DFT results

When ScPtGaAl (space group Cmc21, #36) is calculated with DFT-r2SCAN, the hyperbolic spectral bandwidth Δ(ħω) is 0.00 eV and the avg. Im ε_inter for λ from 800 to 2500 nm is 28.
We ran DFT-r2SCAN on Ca3Sn2N2 (space group P21/m, #11) and found that its hyperbolic spectral bandwidth Δ(ħω) is 1.30 eV and its avg. Im ε_inter for λ from 800 to 2500 nm is 3.6.
We ran DFT-r2SCAN on Sc2IrSi3 (space group Cm, #8) and found that its hyperbolic spectral bandwidth Δ(ħω) is 0.00 eV and its avg. Im ε_inter for λ from 800 to 2500 nm is 42.
We ran DFT-r2SCAN on Y5Ag (space group P4/mmm) and found that its hyperbolic spectral bandwidth Δ(ħω) is 0.00 eV and its avg. Im ε_inter for λ from 800 to 2500 nm is 27.
When Sc2MgIr (space group P4/mmm, #123) is calculated with DFT-r2SCAN, the hyperbolic spectral bandwidth Δ(ħω) is 0.00 eV and the avg. Im ε_inter for λ from 800 to 2500 nm is 35.
We ran DFT-r2SCAN on Sr2GaSn6 (space group Amm2, #38) and found that its hyperbolic spectral bandwidth Δ(ħω) is 0.00 eV and its avg. Im ε_inter for λ from 800 to 2500 nm is 39.
When RhZn5 (space group P-62m, #189) is calculated with DFT-r2SCAN, the hyperbolic spectral bandwidth Δ(ħω) is 0.00 eV and the avg. Im ε_inter for λ from 800 to 2500 nm is 34.
We ran DFT-r2SCAN on SrIrPtGa2 (space group P4/nmm, #129) and found that its hyperbolic spectral bandwidth Δ(ħω) is 0.00 eV and its avg. Im ε_inter for λ from 800 to 2500 nm is 31.